{"compound": "Hf2ZrN4", "space_group": "C2/m", "method": "LDA", "remark": "doubtful: it includes the strain energy of another functional's geometry", "enthalpy of mixing ΔH_mix from the C2/m end members Hf3N4 and Zr3N4 [meV/atom]": 3.708}